{"compound": "C", "space_group": "Fd-3m, #227", "system": "(N(C) + N(C)) complex, charge +1, D3d symmetry, atom: the other of the defect's two N, with 3 C as neighbours", "method": "HSE06 at r2SCAN's lattice", "single-atom (Einstein) wavenumber (stiffest axis, with all other atoms held) [cm-1]": 951}
{"compound": "wurtzite GaN", "space_group": "P63mc", "system": "Be on Ga's site next to a vacancy of N, charge +2, Cs symmetry, atom: the defect's Be, with 3 N as neighbours", "method": "DFT (r2SCAN)", "single-atom (Einstein) wavenumber (stiffest axis, with all other atoms held) [cm-1]": 690, "single-atom (Einstein) wavenumber (middle axis, with all other atoms held) [cm-1]": 667, "single-atom (Einstein) wavenumber (softest axis, with all other atoms held) [cm-1]": 540}
{"compound": "Ge", "system": "(Bi(Ge) + N(Ge)) complex, at the measured lattice, charge 0, C3v symmetry, atom: the defect's N, with 3 Ge as neighbours", "method": "DFT (r2SCAN)", "single-atom (Einstein) wavenumber (stiffest axis, with all other atoms held) [cm-1]": 529, "single-atom (Einstein) wavenumber (middle axis, with all other atoms held) [cm-1]": 528, "single-atom (Einstein) wavenumber (softest axis, with all other atoms held) [cm-1]": 217}
{"compound": "4H-SiC", "space_group": "P63mc", "system": "Mg on Si's site next to interstitial F, 4H polytype, charge 0, Cs symmetry, atom: the defect's F, with 1 C and 1 Mg as neighbours", "method": "DFT (r2SCAN)", "single-atom (Einstein) wavenumber (stiffest axis, with all other atoms held) [cm-1]": 767, "single-atom (Einstein) wavenumber (middle axis, with all other atoms held) [cm-1]": 274, "single-atom (Einstein) wavenumber (softest axis, with all other atoms held) [cm-1]": 147}
{"compound": "alpha-CaF2", "system": "(O(F) + F(i)) complex, charge 0, C3v symmetry, atom: the defect's O, with 1 F and 4 Ca as neighbours", "method": "DFT (r2SCAN)", "remark": "the ground state's spin is unsure; the defect has a further local mode, which wasn't calculated", "single-atom (Einstein) wavenumber (stiffest axis, with all other atoms held) [cm-1]": 672, "single-atom (Einstein) wavenumber (middle axis, with all other atoms held) [cm-1]": 292, "single-atom (Einstein) wavenumber (softest axis, with all other atoms held) [cm-1]": 291}
{"compound": "h-BN", "space_group": "P6_3/mmc, #194", "system": "(N(B) + V(B)) complex, at the measured lattice, charge +2, C2v symmetry, atom: one of the defect's two N, with 2 N as neighbours", "method": "DFT (r2SCAN)", "remark": "the defect's name may not fit its relaxed structure", "single-atom (Einstein) wavenumber (stiffest axis, with all other atoms held) [cm-1]": 975, "single-atom (Einstein) wavenumber (middle axis, with all other atoms held) [cm-1]": 819, "single-atom (Einstein) wavenumber (softest axis, with all other atoms held) [cm-1]": 320}
{"compound": "GaP", "system": "(N(P) + Si(Ga)) complex, charge -1, Cs symmetry, atom: the defect's N, with 1 Si and 2 Ga as neighbours", "method": "DFT (r2SCAN)", "single-atom (Einstein) wavenumber (stiffest axis, with all other atoms held) [cm-1]": 727, "single-atom (Einstein) wavenumber (middle axis, with all other atoms held) [cm-1]": 555, "single-atom (Einstein) wavenumber (softest axis, with all other atoms held) [cm-1]": 228}
{"compound": "sapphire (Al2O3)", "system": "(Ga(Al) + N(O)) complex, charge +2, C1 symmetry, atom: the defect's N, with 1 O and 3 Al as neighbours", "method": "HSE06 at r2SCAN's lattice", "single-atom (Einstein) wavenumber (stiffest axis, with all other atoms held) [cm-1]": 732}